monoclinic Li3Ni4O8 (lithium nickel oxide) (space group No. 12) was studied in HSE06, where its calculated least direct gap equals 2.26 eV.
Within r2SCAN+rVV10, rhombohedral Tl2SrCaBr6 (thallium strontium calcium bromide) (space group No. 146) is found to have a mean electron mass of 1.30 electron masses.
Within r2SCAN+rVV10 shifted to the HSE06 gap, tetragonal Na4SeS (space group No. 141) is found to have a refractive index at long wavelengths of 1.87, an electronic permittivity of 3.50, a refractive index at 589 nm of 1.95, a birefringence at long wavelengths of 0.000, a birefringence at 589 nm of 0.000 and a Abbe number of 14.
Tl2PdICl3 (space group Amm2) was studied in r2SCAN+rVV10, where its hole mass (along a) equals 0.49 m_e, its hole mass (along b) equals 0.52 m_e and its hole mass (along c) equals 1.1 m_e.